{"compound": "ordered W0.25Mo0.75", "space_group": "Immm", "method": "r2SCAN+SOC", "DOS within ~0.4 eV of EF [states/eV per atom]": 0.547}
{"compound": "VHf3C4", "space_group": "Pm-3m", "method": "HSE06", "DOS within ~0.4 eV of EF [states/eV per atom]": 0.234, "G_VRH [GPa]": 199.9, "aggregate Young's modulus Y (VRH) [GPa]": 476.3, "energy of mixing ΔE_mix (reference states: HfC and VC, both in space group Fm-3m) [meV per atom]": 158.3, "Poisson's ratio (Voigt–Reuss–Hill average)": 0.192, "isotropic aggregate VP [km/s]": 6.798}
{"compound": "EuGe2-type CaSi2", "method": "LDA", "DOS within ~0.4 eV of EF [states/eV per atom]": 0.218}
{"compound": "CaPb3", "space_group": "Pm-3m", "method": "HSE06", "DOS within ~0.4 eV of EF [states/eV per atom]": 0.299}
{"compound": "Al8CuTiW2", "space_group": "P312", "method": "PBEsol", "DOS within ~0.4 eV of EF [states/eV per atom]": 0.561, "G_VRH [GPa]": 60.89, "aggregate Young's modulus Y (VRH) [GPa]": 159.1, "C11 [GPa]": 198.3, "C12 [GPa]": 100.3, "C13 [GPa]": 100.8}
{"compound": "Pt3Mo", "space_group": "P63/mmc", "method": "PBEsol", "DOS within ~0.4 eV of EF [states/eV per atom]": 0.813, "maximum phonon frequency at Γ (simulation cell) [cm^-1]": 211.2}
{"compound": "AuCuLa10", "space_group": "I4/mmm", "method": "HSE06", "DOS within ~0.4 eV of EF [states/eV per atom]": 1.232, "maximum phonon frequency at Γ (simulation cell) [cm^-1]": 97.09, "energy of mixing ΔE_mix (reference states: La5Au and La5Cu, both in space group P4/mmm) [meV per atom]": 0.744}
{"compound": "InCr2B2", "space_group": "Cmmm", "method": "r²SCAN", "DOS within ~0.4 eV of EF [states/eV per atom]": 0.711, "maximum phonon frequency at Γ (simulation cell) [cm^-1]": 900.2}
{"compound": "AuCu4Sn3", "space_group": "Pmm2", "method": "HISS+SOC", "DOS within ~0.4 eV of EF [states/eV per atom]": 0.315}
{"compound": "In3Al3P5Sb", "space_group": "P3m1", "method": "r²SCAN", "DOS within ~0.4 eV of EF [states/eV per atom]": 0.068}
{"compound": "ZnAlLa2", "space_group": "Cmmm", "method": "r²SCAN", "DOS within ~0.4 eV of EF [states/eV per atom]": 0.767, "maximum phonon frequency at Γ (simulation cell) [cm^-1]": 223.8}
{"compound": "Pd4Fe5Cr", "space_group": "Cmmm", "method": "r²SCAN", "remark": "doubtful", "DOS within ~0.4 eV of EF [states/eV per atom]": 0.721, "spin polarization near the Fermi level [%]": -50.05, "G_VRH [GPa]": 53.09, "aggregate Young's modulus Y (VRH) [GPa]": 142.1, "maximum phonon frequency at Γ (simulation cell) [cm^-1]": 272.2, "largest single-site spin moment (m_max) [μB]": 3.120}
{"compound": "In6Sb3Te2Se", "space_group": "C2/m", "system": "on the lattice of Y6Sb3Te2Se", "method": "r²SCAN", "DOS within ~0.4 eV of EF [states/eV per atom]": 0.344}
{"compound": "InZnMg", "space_group": "F-43m", "method": "r2SCAN+D4", "DOS within ~0.4 eV of EF [states/eV per atom]": 0.332}
{"compound": "GaPt5", "space_group": "P-1", "method": "WC", "DOS within ~0.4 eV of EF [states/eV per atom]": 0.876}
{"compound": "HfTi5CN5", "space_group": "P3m1", "method": "r²SCAN", "DOS within ~0.4 eV of EF [states/eV per atom]": 0.360}
{"compound": "ZrSc2Ba3SO8", "space_group": "C2/m", "method": "r²SCAN", "DOS within ~0.4 eV of EF [states/eV per atom]": 0.518, "maximum phonon frequency at Γ (simulation cell) [cm^-1]": 730.9}
{"compound": "RhIrMo2", "space_group": "P4/mmm", "method": "HSE06", "DOS within ~0.4 eV of EF [states/eV per atom]": 0.417, "energy of mixing ΔE_mix (reference states: MoIr and MoRh, both in space group P4/mmm) [meV per atom]": -6.750}
{"compound": "In4AgZn3Zr4", "space_group": "Imm2", "method": "HSE06", "DOS within ~0.4 eV of EF [states/eV per atom]": 0.330}
{"compound": "Cd3Ni2Pd", "space_group": "P4/mmm", "method": "PBEsol", "DOS within ~0.4 eV of EF [states/eV per atom]": 0.428, "maximum phonon frequency at Γ (simulation cell) [cm^-1]": 210.9}
{"compound": "Cu3PdHg2", "space_group": "P-3m1", "method": "vdW-DF-cx", "DOS within ~0.4 eV of EF [states/eV per atom]": 0.318}
{"compound": "Fe2P-type Pt2Ge", "space_group": "P-62m", "method": "r²SCAN", "DOS within ~0.4 eV of EF [states/eV per atom]": 0.221}
{"compound": "ordered Sc2Hf0.5Zr0.5Co3", "space_group": "I4/mmm", "method": "r2SCAN+rVV10", "DOS within ~0.4 eV of EF [states/eV per atom]": 0.392, "spin polarization near the Fermi level [%]": 37.07, "largest single-site spin moment (m_max) [μB]": 1.171}
{"compound": "Zn3FeTa2", "space_group": "R-3m", "method": "r²SCAN", "remark": "not the ground state", "DOS within ~0.4 eV of EF [states/eV per atom]": 0.731, "largest single-site spin moment (m_max) [μB]": 2.529}
{"compound": "NaAgFeBr4", "space_group": "P2/m", "method": "PBEsol+SOC", "DOS within ~0.4 eV of EF [states/eV per atom]": 0.470, "largest single-site spin moment (m_max) [μB]": 3.484, "maximum magnitude of the site-projected orbital moment [μB]": 0.144}
{"compound": "ordered Cu2GeSe0.5S0.5Te2", "space_group": "Cm", "method": "PBEsol", "DOS within ~0.4 eV of EF [states/eV per atom]": 0.297, "G_VRH [GPa]": 23.55, "aggregate Young's modulus Y (VRH) [GPa]": 62.79, "maximum phonon frequency at Γ (simulation cell) [cm^-1]": 293.6, "energy of mixing ΔE_mix (reference states: Cu2GeSeTe2 and Cu2GeSTe2, both in space group Imm2) [meV per atom]": 1.277, "Poisson's ratio (Voigt–Reuss–Hill average)": 0.333}
{"compound": "In2PtPd", "space_group": "Immm", "method": "LDA", "DOS within ~0.4 eV of EF [states/eV per atom]": 0.353}
{"compound": "GaAl5N3As3", "space_group": "P3m1", "method": "PBEsol+D3(BJ)", "DOS within ~0.4 eV of EF [states/eV per atom]": 0.096}
{"compound": "ordered Sn2ZnSe0.5Te2.5", "space_group": "P3m1", "method": "TASK", "DOS within ~0.4 eV of EF [states/eV per atom]": 0.137}
{"compound": "AlNbTi2C2", "space_group": "P63mc", "method": "PBEsol", "DOS within ~0.4 eV of EF [states/eV per atom]": 0.339, "G_VRH [GPa]": 137.8, "aggregate Young's modulus Y (VRH) [GPa]": 329.9, "C11 [GPa]": 370.8, "C12 [GPa]": 84.12, "C13 [GPa]": 101.7}
{"compound": "ordered Zr0.5Ti0.5N", "space_group": "P-6", "method": "TPSS", "DOS within ~0.4 eV of EF [states/eV per atom]": 0.588}
{"compound": "In7N3Sb4", "space_group": "R3", "system": "at 2 GPa", "method": "HSE06", "DOS within ~0.4 eV of EF [states/eV per atom]": 0.180}